Calculated properties

At the r2SCAN level, In<sub>2</sub>La<sub>3</sub>Rh<sub>4</sub> (#12) (remark: elastically unstable) shows an elastic constant (C46) of -4.9 GPa.
At the r2SCAN level, IrK<sub>3</sub>LiO<sub>4</sub> (#15) shows an elastic constant (C44) of 16.4 GPa, an elastic constant (C55) of 30.5 GPa, an elastic constant (C66) of 12.4 GPa, an elastic constant (C15) of 15.2 GPa, an elastic constant (C25) of -10.4 GPa and an elastic constant (C35) of 1.4 GPa.
According to r2SCAN, In<sub>6</sub>Mg<sub>5</sub> (#2) has an elastic constant (C45) of 0.1 GPa, an elastic constant (C46) of -4.9 GPa and an elastic constant (C56) of -0.8 GPa.
At the r2SCAN+rVV10 level, C<sub>4</sub>H<sub>12</sub>F<sub>3</sub>FeN<sub>2</sub>O<sub>4</sub>S (#2) shows an elastic constant (C44) of 10.8 GPa, an elastic constant (C55) of 12.3 GPa, an elastic constant (C66) of 16.5 GPa, an elastic constant (C14) of 3.5 GPa, an elastic constant (C15) of 7.2 GPa and an elastic constant (C16) of 0.1 GPa.
At the r2SCAN level, O<sub>4</sub>SrTl<sub>2</sub> (#62) shows an elastic constant (C11) of 161 GPa, an elastic constant (C12) of 78.3 GPa, an elastic constant (C13) of 85.7 GPa, an elastic constant (C22) of 192 GPa, an elastic constant (C23) of 93.7 GPa and an elastic constant (C33) of 193 GPa.
At the r2SCAN level, Al<sub>5</sub>Co<sub>2</sub>Ti<sub>4</sub> (#10) shows an elastic constant (C11) of 244 GPa, an elastic constant (C12) of 58.4 GPa, an elastic constant (C13) of 72.2 GPa, an elastic constant (C22) of 222 GPa, an elastic constant (C23) of 76.9 GPa and an elastic constant (C33) of 244 GPa.
According to r2SCAN, CoGa<sub>5</sub>Sc (#123) has an elastic constant (C11) of 203 GPa, an elastic constant (C12) of 40.4 GPa, an elastic constant (C13) of 66.8 GPa, an elastic constant (C33) of 192 GPa, an elastic constant (C44) of 58.7 GPa and an elastic constant (C66) of 47.7 GPa.
At the r2SCAN level, Cu<sub>2</sub>PtY<sub>8</sub> (#12) shows an elastic constant (C46) of 4.0 GPa.
According to r2SCAN+U, Fe<sub>2</sub>O<sub>12</sub>Se<sub>3</sub> (#14) has an elastic constant (C46) of -1.6 GPa.
At the r2SCAN level, BaPdSi<sub>4</sub> (#12) shows an elastic constant (C44) of 47.1 GPa, an elastic constant (C55) of 42.8 GPa, an elastic constant (C66) of 67.5 GPa, an elastic constant (C15) of 8.6 GPa, an elastic constant (C25) of 5.7 GPa and an elastic constant (C35) of 3.5 GPa.
At the r2SCAN+rVV10 level, N<sub>2</sub>Sr<sub>6</sub>Te<sub>3</sub> (#139) shows an elastic constant (C11) of 69.9 GPa, an elastic constant (C12) of 37.2 GPa, an elastic constant (C13) of 19.8 GPa, an elastic constant (C33) of 77.9 GPa, an elastic constant (C44) of 17.1 GPa and an elastic constant (C66) of 36.0 GPa.
At the r2SCAN level, Ba<sub>2</sub>SiZn<sub>3</sub> (#69) shows an elastic constant (C44) of 19.9 GPa, an elastic constant (C55) of 26.9 GPa and an elastic constant (C66) of 22.9 GPa.
At the r2SCAN level, Fe<sub>4</sub>Si<sub>4</sub>YZr (#123) shows an elastic constant (C11) of 194 GPa, an elastic constant (C12) of 133 GPa, an elastic constant (C13) of 90.8 GPa, an elastic constant (C33) of 255 GPa, an elastic constant (C44) of 93.7 GPa and an elastic constant (C66) of 112 GPa.
According to r2SCAN+rVV10, C<sub>2</sub>H<sub>7</sub>GdO<sub>8</sub>S (#2) has an elastic constant (C45) of 0.8 GPa, an elastic constant (C46) of 4.9 GPa and an elastic constant (C56) of -1.6 GPa.
According to r2SCAN, LaNi<sub>3</sub>Pd<sub>2</sub> (#191) has an elastic constant (C11) of 205 GPa, an elastic constant (C12) of 116 GPa, an elastic constant (C13) of 88.5 GPa, an elastic constant (C33) of 237 GPa and an elastic constant (C44) of 53.0 GPa.
According to r2SCAN, Rb2Zn(SeO4)2·6H2O (P21/c) has an elastic constant (C46) of 0.2 GPa.